First-principles data

At the r2SCAN+U level, rhombohedral MgNi2TeO6 (R3) shows a largest atomic moment of 1.69 μB, a magnetisation of 0.00 T and a lead of parallel spins over the best other order of -13 meV per magnetic atom. According to r²SCAN, ZrVSe2 (P21/m) has a volume of 19 Å³/atom. At the an optimally tuned hybrid (PBE-based, with a spin-orbit correction) level, vacancy-ordered double perovskite rubidium hexachloropalladate(IV) shows a calculated excess of the least direct gap over the band gap, by the optimally tuned hybrid of 0.05 eV. At the GGA-PBE level, BaCuSn3 (I4mm) shows an energy of formation of -0.4 eV/atom. According to r2SCAN+rVV10, orthorhombic LaAcF6 (Pmma) has a bulk modulus of 120 GPa. According to r²SCAN, tetragonal Cs2La2Ti3O10 (I4/mmm) has a bulk modulus of 66 GPa. According to r²SCAN, La3Mn4Al4 (I4/mmm) has a volume of 23 Å³/atom. According to r2SCAN+rVV10, rhombohedral InGeTe3 (R-3) has a density of 5.95 g/cm³, an energy above competing phases of -39 meV/atom and a cohesive energy of 3.11 eV/atom.